First-principles data

* MgCp2 adsorbed on hydroxylated monoclinic ZrO2(-111), with 4.5 bridging OH per nm², adsorbed without dissociation, 0.75/nm²: r²SCAN+rVV10 (remark: not checked against measurements; partly dissociated, with a bond stretched by over 18%; a bond of the surface opens) E_slab+ads − E_slab − E_ads,free -1.67 eV
* amorphous indium zinc oxide with an atomic In:Zn ratio of 1:2, Zn atom (bonded to 4 O at 1.92 to 2.11 Å) (the lower in coupling of 2 such), pristine structure from quench run 1: r2SCAN (remark: such values missed their lab check; a learned potential made the glass; the sign means little, as η is near 1) C_Q(⁶⁷Zn) -20.7 MHz, η (EFG) 0.98
* gaseous SnOBr, name: bromooxotin: ωB97M-V//ωB97X-D3(BJ) change in cation energy upon geometry optimization from the neutral structure (cation rearranges) -1.79 eV, anion relaxation energy (E_relaxed − E_neutral geometry) -0.47 eV
* LiNbO3 (lithium metaniobate) (R3c, No. 161), LiNbO3-type, (0001)[-1100] shear, other stress components relaxed: RPBE (remark: the same calculation in r2SCAN missed its lab check; the structure may change to another form before the highest stress) ideal shear strength (ISS) taken as the first peak in true stress 5.07 GPa
* otherwise H-passivated Si(001)-2×1 surface, reaction Si2H6(g) → SiH3* + SiH3* (dissociative adsorption; SiH3 goes to the Si atom and SiH3 to the C atom) at the two atoms of one dimer (bare Si and bare C), lateral cell area of 2.36 nm²: HSE06-D3(BJ)//r²SCAN+rVV10 (remark: r2SCAN+rVV10 missed its lab check on barriers) ΔE‡ (from the adsorbed state) 0.41 eV, ΔE‡ measured from the infinitely separated reactants -0.25 eV, ΔE‡_rev 2.68 eV, overall kinetic barrier (largest cumulative energy climb between any state and a later one) 0.41 eV
* Mo(110) (clean surface), reaction Mo(NMe2)4 → Mo(NMe2)3* + NMe2* (Mo(NMe2)4 = tetrakis(dimethylamido)molybdenum), slab cell with a surface area of 1.12 nm²: optB88-vdW//r²SCAN+rVV10 (remark: not checked against measurements; other bonds change too) E(adsorbed products) − E(separated reactants) -4.69 eV
* N/HfSi(210) (atomic adlayer, Si-terminated substrate, b < c < a), lateral cell area: 1.07 nm²: rev-vdW-DF2 work function at an adsorbate density of 7.5 nm⁻² 5.52 eV, average Bader charge per adsorbate at a coverage of 7.5 nm⁻² -1.82 e
* bare Ru(0001), reaction Hf(NO3)4 → HfN4O12* (with its ring open) at a full inhibitor layer of butanethiol (bound by BuSH → C4H9S* + ½ H2; 5.7 per nm²), 1.57 nm² cell, gas at 10 Pa: transition-state theory on r²SCAN+rVV10 (remark: not checked against measurements; a product has no bond to the surface, and might desorb; an unconfirmed saddle; the adsorbed precursor is ionized, so this holds only at about one per cell; the inhibitors move aside, over an unknown barrier; with estimated vibrations) log10 of the net turnover frequency in s⁻¹ at 150 °C, neglecting competing reactions -21.2, log10 of the net turnover frequency in s⁻¹ at 250 °C, neglecting competing reactions -17.5, log10 of the net turnover frequency in s⁻¹ at 350 °C, neglecting competing reactions -15.0